Computed values

Fm-3m NbC(100) on I4/mmm Pa(110), fit 2 | r²SCAN+rVV10 | work of separation 2.66 J/m² | shortest distance across 2.37 Å | contact potential 0.113 eV
TeO3 in P6322 | r²SCAN+rVV10 | shear modulus 120 GPa | Young's modulus 290 GPa